Computed values

Crystal	Symmetry	System	Functional	Result
ordered Cs0.5Rb1.5Se	#115	-	r2SCAN	electron effective mass m* 0.34 mₑ
TiMoC	#166	at the lattice parameters of TiNbC	HSE06	N(E) within ~0.2 eV of EF 0.631 states/eV per atom